DFT results

At the DD-RSH-CAM level, palladium in an interstitial position in monoclinic ordered Sc₀.₁₂₅Al₀.₈₇₅N (Cm) (ordered phase of the alloy) (remark: a lower state may be missing; less sure for a partly filled d or f shell; this method missed its lab check) shows an ε(4+/2+) − E_v of 0.68 eV, an E_c − ε(4+/2+) of 5.32 eV, an ε(2+/+) − E_v of 1.73 eV and an E_c − ε(2+/+) of 4.27 eV.
According to HSE06 on r2SCAN geometries, an O atom (bonded to 2 Ga and 1 Zn; 2.62 Å from the defect) at interstitial H (charge -1; as H on metal; nearest metals Ga at 1.8 Å, Zn at 1.8 Å, Zn at 2.8 Å, In at 2.9 Å and Ga at 3.1 Å) in amorphous phase of In-Ga-Zn-O with 1:3:2 cation stoichiometry (remark: such values missed their lab check; a learned potential made the glass; usually not the lowest form at this charge) has a ¹⁷O quadrupole coupling C_Q (eQV_zz/h) of 4.96 MHz.
According to r2SCAN+rVV10, CH₃ on Si(111) terminated by one H atom per surface Si atom (0.87 intact molecules per nm²) (remark: not checked against measurements; at best metastable, as a reacted form is lower in r2SCAN+rVV10; a bond of the surface opens) has an adsorption energy, defined as E(adsorbate/surface) − E(surface) − E(free adsorbate) of -0.48 eV.
At the PBEsol on HSE06 geometries level, the arsenic-manganese pair (As_N–Mn_Ga) in wurtzite GaN (charge +1, spin 3/2, about Cs symmetry, nucleus: Ga with 4 N at 1.92 to 1.98 Å, 2.88 Å from the atom with the most spin) shows a ⁶⁹Ga quadrupole coupling constant of 15.6 MHz and an integrated spin magnetization in the atom's Voronoi volume of 0.007 electrons.
According to optB88-vdW//rev-vdW-DF2, RhCl(PF₃)₂* → Rh(PF₃)₂* + Cl* on Rh(211) precovered with 11.2 B/nm² (lateral cell area: 1.78 nm²) (remark: the same calculation in rev-vdW-DF2 missed its lab check on clean surfaces' barriers; the surface itself rearranges; only an estimate, as no saddle converged; the clean surface's value is doubtful) has an E_TS(covered) − E_TS(clean), both relative to the gas phase of 0.37 eV.
According to r2SCAN ΔSCF on r2SCAN+rVV10 geometries, a surface O atom (bonded to H and La, and to Al of the adsorbate; 1.1 Å above the adsorbate-free surface's top heavy atom) beside the adsorbed product of the step O-H* + O-AlMe(OiPr)* → (O)2Al(OiPr)* + CH4 (earlier: AlMe2(OiPr) monomer binds at O-H and loses Me as CH4) on hydroxylated h-La₂O₃(0001) with 10.0 OH nm⁻² (adsorption density 0.83 nm⁻²) (remark: its lab check passed, but had no case like this; one of several forms of this termination; the surface is metastable, as it has a lower form; the product may have lower forms; a little less sure, as it converged slowly) has a BE(O 1s) relative to E_vac of the surface prior to adsorption (single-line experimental calibration) of 535.64 eV.
At the HISS + one-dimensional multiphonon theory with HSE06 coupling level, indium on the hafnium site in orthorhombic HfO₂ (Pca2₁) (total magnetic moment 1 μB for q = 0 and 0 μB for q = -1) (remark: the same atoms are lower as another defect; near or past the s-wave limit, so it only shows fast capture; such values missed their lab check badly, and real capture can be far faster) shows a hole capture cross section by direct multiphonon emission at room temperature for the defect in charge state -1 of 3.5e-13 cm².
According to HSE06 on r2SCAN geometries, AlN (P63mc) at a doping level of 3.0×10²¹ cm⁻³ (6.25% substitution of N by Te) (neutral dopants arranged periodically, fixed undoped r2SCAN cell, without spin-orbit interaction) (remark: not checked against measurements; the structure may be peculiar to so small a cell) has an energy shift on doping of the lowest component of the split valence band maximum in the majority-spin channel of -0.896 eV, a spectral weight of the lowest component of the split valence band maximum in the majority-spin channel of 37 %, a doping-induced shift of the second-lowest level of the split valence band edge (majority spin) of 0.520 eV and a share of the valence-band-edge spectral weight in its second-lowest split component (majority spin) of 54 %.
According to LAK ΔSCF on r2SCAN geometries, an In atom (with a share of the trapped electrons; neighbours O at 2.07, 2.15 and 2.34 Å; H at 2.00 Å; nearest metal In at 2.92 Å; 1.66 Å from the defect) at an O vacancy with one H 2.1 Å away (charge -1; as H on metal; the missing O was bonded to 3 In and 1 Zn; the metals nearest to the vacant site are In at 1.6 Å, In at 1.8 Å, Zn at 2.4 Å, In at 2.8 Å and In at 3.5 Å) in amorphous phase of In-Ga-Zn-O with 10:1:1 cation stoichiometry (remark: not checked against measurements; a learned potential made the glass; it may ionize in a larger cell; metals trap two of the electrons, and in HSE06 such forms are almost never as stable as charge +1; without the cell's charged background, about 0.2 eV higher per unit of positive charge) has an In 3d core-level shift (CLS) from the mean In binding energy in the pristine film of -0.50 eV.
At the r2SCAN ΔSCF on r2SCAN+rVV10 geometries level, an O atom (in C2H6ClO3Si; bonded to O and Si) of the adsorbed product of the step O-SiMe2Cl* + O3 → O-SiMeCl(OOOMe)* (earlier: SiMe2Cl2 binds at O-H and loses Cl as HCl) on hydroxylated α-cristobalite SiO₂(101) (single silanols, 4.9 OH/nm²) (adsorption density 0.61 nm⁻²) (remark: its lab check passed, but had no case like this; the product may have lower forms) shows an initial-state term of ΔE_B(O 1s) relative to the substrate line of 1.36 eV.
According to rev-vdW-DF2, the band of the umbrella of CH3 bonded to Ir (one mode per cell) at the reacting site before the step Me* + H* → CH4 (earlier: CH4 dissociates at a bond to H) on bare iridium (111) substrate (A_cell = 1.0 nm²) (remark: such values missed their lab check in r2SCAN+rVV10) has an ω_harm of 1170 cm⁻¹.
At the r2SCAN+rVV10 level, a 3-atom Sn cluster on Ru(0001), with a full layer of H in fcc hollows (unreacted with the surface) (remark: this method missed its lab check) shows an E_upright/heaped − E_flat of 1.73 eV.
According to GGA-PBEsol, a single aluminum adatom on platinum (111) subjected to 3% in-plane biaxial compression (remark: not checked against measurements; probably depends on the cell's size) has a lowest-barrier direction's hop activation energy of 0.199 eV.
At the r2SCAN on r2SCAN+rVV10 geometries level, a C atom (in C2H3O2; bonded to 2 O and C) of reacted acetic acid (split into C2H3O2 (on Al) and H (on O)) on AlN(0001) with OH (θ = 3/4) and H₂O (θ = 1/4) coadsorbed on separate top-layer Al atoms (adsorption density 1.00 nm⁻²) (remark: the slab has an unscreened polarization field; the surface is metastable, as it has a lower form; other products may be lower; less sure, as electrons probably drifted into a level that the hole pulls down) shows a Bader atomic charge q(C) in the core-hole final state, hole charge counted of 0.51 e and a number of electrons gained by the adsorbate on core-hole formation from Bader analysis, which overestimates the charge transfer of 0.22.
At the HSE level, palladium on the aluminum site in corundum (Al₂O₃) (charge 0, spin 1/2, about C1 symmetry, nucleus: Pd with 6 O at 1.98 to 2.14 Å, part of the defect and with the most spin) shows an integrated spin magnetization in the atom's Voronoi volume of 0.620 electrons, a PAW-sphere p spin population of the atom of -0.004 electrons and a N_d↑ − N_d↓ in the atom's PAW sphere of 0.625 electrons.
According to rev-vdW-DF2, the reaction 2 Ni(EtCp)2(g) + 3 AlI3(g) + 5/2 H2(g) → Ni2Al3(s) + 4 cyclo[C(CHCH3)CHCHCHCH](g) + 9 HI(g) (remark: this method missed its lab check, putting depositions too far uphill) has an electronic energy of reaction of 7.89 eV, a thermodynamic driving force as ΔG of reaction at 200 °C, each gas at 1 bar of 3.38 eV, a thermodynamic driving force as ΔG of reaction at 300 °C, each gas at 1 bar of 2.60 eV and a thermodynamic driving force as ΔG of reaction at 400 °C, each gas at 1 bar of 1.82 eV.
According to PBEsol on HSE06 geometries, the indium-nitrogen pair (In_Zn–N_O) in wurtzite ZnO (P6₃mc) (charge +1, spin 1/2, about C1 symmetry, nucleus: In with 3 O at 2.05 to 2.07 Å and 1 N at 2.07 Å, part of the defect, 2.07 Å from the atom with the most spin) (remark: the isotropic part lacks core polarization) has an isotropic hyperfine coupling constant a_iso for ¹¹⁵In of -167 MHz and an anisotropic ¹¹⁵In hyperfine interaction constant b (A∥ = a + 2b) of 2.75 MHz.
According to HSE06 + one-dimensional multiphonon theory, rhenium on the tin site in rutile SnO₂ (total magnetic moment 0 μB for q = +3 and 1 μB for q = +2) (remark: the repulsion is overstated; such values missed their lab check badly, and real capture can be far faster) has a hole capture cross section by direct multiphonon emission at room temperature for the defect in charge state +2 of 5.6e-24 cm², a hole capture cross section by direct multiphonon emission at 450 K for the defect in charge state +2 of 4.8e-23 cm², a hole capture coefficient C_p at room temperature by direct multiphonon capture, initial charge state +2 of 5.6e-17 cm³/s and a local Arrhenius activation energy of the cross-section for capturing a hole at charge +2, near 300 K of 0.15 eV.
According to HSE06 on r2SCAN+rVV10 geometries, Y-doped antipolar orthorhombic Pbca HfO₂ with 6.25% Y on the cation sites and 1.56% charge-compensating O vacancies on the O sites (epitaxially strained to the (111) plane of the polar phase at -2% biaxial strain, in its own lowest-energy orientation, single Hf₃₀Y₂O₆₃ SQS) (remark: not checked against measurements) has a computed band gap (counting any defect levels) of 5.5 eV.
According to HSE, the fluorine-yttrium pair (F_O–Y_Hf) in tetragonal HfSiO₄ (I4₁/amd) (charge -1, spin 1/2, about Cs symmetry, nucleus: O with 1 Si at 1.63 Å and 2 Hf at 2.10 to 2.16 Å, 1.63 Å from the atom with the most spin) (remark: this charge is never the stable one) has a ¹⁷O A-tensor eigenvalue of smallest magnitude of -85.8 MHz, a ¹⁷O A-tensor eigenvalue of intermediate magnitude of -87.0 MHz, an oxygen-17 hyperfine interaction tensor eigenvalue farthest from zero of -117 MHz and a core contribution to the ¹⁷O Fermi contact term of 6.06 MHz.
At the r2SCAN-D4/SMD//B3LYP-D4 level, the aqueous oxidation of the Si-Si bond of Si(SiH3)3-SiH3 (a cluster model of silicon) by H2O2 with NH3 (3 further explicit waters, etchant at 1 mol/L, its parts already together, multistep oxidation) (remark: this method missed its lab check; the vibrations don't confirm a saddle) shows a Gibbs free energy of the first transition state (Si-O bond formation) relative to the separated reactants at 25 °C of 59.4 kJ mol⁻¹.
According to HSE06 on r2SCAN geometries, a Ga atom (neighbours O at 1.88, 1.89, 1.90, 2.04 and 2.09 Å; nearest metal In at 3.13 Å; 2.39 Å from the defect) at interstitial H (charge +1; as a hydroxyl; nearest metals Zn at 2.3 Å, Ga at 2.4 Å, In at 2.6 Å, Ga at 3.0 Å and In at 3.0 Å) in amorphous phase of In-Ga-Zn-O with 3:2:1 cation stoichiometry (remark: such values missed their lab check; a learned potential made the glass) has a ⁷¹Ga quadrupole coupling C_Q (eQV_zz/h) of 18.5 MHz and an asymmetry parameter η of the electric field gradient tensor of 0.63.
At the HSE level, a Ga dangling bond (backed by two As and one O) with Si in place of the Ga near the interface of Al2O3 on Ga-terminated GaAs(001) (0.5 Å into the GaAs from interface 2, the lower cation-terminated (001) face of GaAs against Al2O3) (remark: one site in one model) shows a total spin magnetisation in charge state -2 of 0.00 μB, a nearest-neighbor distance of the Si atom, to As, charge state -2 of 2.479 Å and an IAO atomic charge of Si for the defect in charge state -2 of -0.04 e.
According to r2SCAN+rVV10, the reaction Zr-O + CH3OH → Zr-OCH3 + H-O of one molecule with one Zr-O bond in vitreous ZrO₂ (single representative site, r(Zr–O) = 2.38 Å, 6 O on the attacked Zr, 4 Zr on the leaving O, angles to the bond 86°/92°/92°) (remark: a learned potential made the glass; the molecule splits at another bond first) has a computed Γ–Γ gap of the periodic cell in the product configuration of 3.86 eV.
At the DD-PBE0 on HSE06 geometries level, the scandium-oxygen pair (Sc_Si–Oᵢ) in 4H-SiC (4H polytype, charge 0, spin 1/2, on the quasi-cubic site of Si, about Cs symmetry, nucleus: C with 1 O at 1.36 Å, 2 Si at 1.83 Å and 1 Sc at 2.42 Å, with the most spin) shows a ¹³C Fermi contact term a of 60.0 MHz, a ¹³C anisotropic hyperfine parameter b (A∥ = a + 2b) of 59.1 MHz and an integrated spin magnetization in the atom's Voronoi volume of 0.591 electrons.
At the r2SCAN+rVV10 level, the etch step COF2(g) → COF (on 1 P) + F (on 1 In) (COF2 breaking its C-F bond) on adsorbate-free InP(110) (A = 1.47 nm² per surface cell) (remark: not checked against measurements; the adsorbed state is a chemically bound adduct; the path starts from an adduct) shows an E_ads before reaction (negative = bound) of -0.72 eV.
According to rev-vdW-DF2//r2SCAN+rVV10, CF₂ on fluorinated bixbyite Y₂O₃(111) (9.3 F/nm²) (coverage 0.52 per nm², reacted: split into CF (on O and Y) and F (on Y), 1 C-F bond opened) (remark: not checked against measurements; one of several forms of this termination; other products may be lower) has a reactive chemisorption energy, gas-phase reference (negative = exothermic) of -2.13 eV.
At the BEEF-vdW on rev-vdW-DF2 geometries level, an ordered monolayer of the amine C18H39N (R-NH2 → RNH2*, R = octadecyl) on bare tetragonal W2N(001), of the β-Mo2N type (5.46 molecules per nm², 1 per cell) (remark: this kind of calculation missed its lab check; such changes were mostly too negative; its size may be too small, as electrons can leak through the layer) shows a ΔΦ of -2.33 eV.
At the HSE level, Al on Hf's site next to Y on Zr's site in HfZrO4 (Pc) (polar orthorhombic phase, Hf and Zr in alternate (001) planes, charge -1, spin 1/2, about C1 symmetry, nucleus: Al with 6 O at 1.91 to 2.02 Å, part of the defect, 1.93 Å from the atom with the most spin) (remark: this charge is never the stable one; the isotropic part lacks core polarization) shows an aluminum-27 A-tensor principal value closest to zero of -24.0 MHz, an intermediate-magnitude principal value of the ²⁷Al hyperfine tensor of -26.9 MHz and a largest-magnitude principal value of the ²⁷Al hyperfine tensor of -27.2 MHz.
According to r2SCAN on HSE06 geometries, beryllium on the indium site in bixbyite In₂O₃ (Ia3̄) (charge +1, spin 1, on the In site with 6 O at a mean 2.19 Å, about C1 symmetry, nucleus: O with 3 In at 2.14 to 2.27 Å, with the most spin, mean of 2 alike) (remark: a lower, rearranged state exists; in a test radical the isotropic part was over 25% off the all-electron value) has a ¹⁷O isotropic hyperfine coupling constant of -46.5 MHz and an axial component of the ¹⁷O hyperfine tensor, (A∥ − A_iso)/2 of -57.1 MHz.
According to r2SCAN ΔSCF on r2SCAN+rVV10 geometries, a C atom (in C3H9Si; bonded to 3 H and Si; one of 2 alike) of reacted SiMe3F (split into C3H9Si (on Si and Ti) and F (on Ti)) on clean (001)-oriented C54 TiSi₂ surface (adsorption density 0.64 nm⁻²) (remark: not checked against measurements; the thin slab distorts; the surface is metastable, as it has a lower form; other products may be lower) has a core-level C 1s binding-energy shift (relative to C bonded to 3 H and Si in gaseous SiMe3F, after adding the adsorbate-free surface's work function) of -1.93 eV, an initial-state part of the C 1s shift (relative to C bonded to 3 H and Si in gaseous SiMe3F, after adding the adsorbate-free surface's work function) of 0.20 eV and a final-state (screening) part of the C 1s shift (relative to C bonded to 3 H and Si in gaseous SiMe3F, after adding the adsorbate-free surface's work function) of -2.13 eV.
At the PBEsol on HSE06 geometries level, interstitial O (charge -2; 1.8 Å into the amorphous InGaZnO4 from the interface; nearest its centre are O at 0.0 Å, Zn at 1.9 Å and Ga at 1.9 Å) in a stack of a-SiO₂/a-InGaZnO₄ stack (remark: atoms' shifts narrowly missed their lab check; one small model of the interface; includes a wider rearrangement of the stack) shows an initial-state O 1s binding energy shift due to the defect, for a single atom 2.9 Å from the defect centre of -0.49 eV, a defect-induced chemical shift of the oxygen 1s binding energy (initial state, one atom, lower-valued of 2 environments at 3.1 Å from the defect centre) of -0.33 eV, a defect-induced O 1s BE shift without final-state effects (one atom 3.1 Å from the defect center, higher signed value of the 2 site types there) of 1.16 eV, a defect-induced chemical shift of the oxygen 1s binding energy (initial state, one atom, lower-valued of 2 environments at 3.3 Å from the defect centre) of -0.44 eV, a defect-induced O 1s BE shift without final-state effects (one atom 3.3 Å from the defect center, higher signed value of the 2 site types there) of -0.28 eV and an initial-state In 3d binding energy shift due to the defect, for a single atom 3.3 Å from the defect centre of -0.06 eV.